Crystal & Space group & experimental value & Method & a-axis lattice constant [Å] & Unit-cell edge length c [Å] & ρ_calc [g/cc] & ⟨dNN⟩ [Å] \\
\hline
beta-MoGe2 & I4/mmm & a = 3.313, c = 8.195 Å (β, X-ray diffraction), density = 8.91 g/cm³ (β, MoSi2 type, calculated from X-ray cell) & DFT (PBEsol) & 3.299 & 8.191 & 8.988 & 2.666 \\